compound, space group, system, method, remark, result
CoNi3Si8, P4/mmm, "+2% biaxial strain in the (001) plane, other dimensions held", PET-OMAD-S (machine-learned potential), -, E(ε) − E(0) 10.80 meV/atom; half-trace of the in-plane stress tensor (compression negative) 6.373 GPa
KBaSnNbO₆, No. 216, -, DFT-LDA, doubtful: it includes the strain energy of another functional's geometry, E_f -2.7 eV atom⁻¹
Pb2HfTiO6, R3m, -, DFT (r2SCAN), -, electron effective mass 1.23 m_e
Al2PSb, R3m, -, PET-OMAD-S (machine-learned potential), -, lowest zone-center optical phonon frequency (negative if imaginary) 70.78 cm-1